Zr2VN3 (space group P-3m1), (10-10) surface, 10.9 Å film; LDA (remark: doubtful); density of states within about 0.2 eV of the Fermi energy: 0.470 states/eV per atom
ordered Sb2Se1.5Te1.5 (space group P-1), neutral V_Sb (next to 2 Se and 4 Te), 30-atom supercell; PBE+D3(BJ); calculated ε(lowest unoccupied) − ε(highest occupied): 0.000 eV
Fe3CoB2 (space group Fmm2); r2SCAN; density of states within about 0.2 eV of the Fermi energy: 0.567 states/eV per atom; near-E_F spin polarization: -43.89 %; largest local magnetic moment (spin contribution): 2.340 Bohr magnetons
(101) CuAl2-type Zr2Ni surface, film 4.1 angstroms in thickness; PBE; surface energy: 1.70 J/m2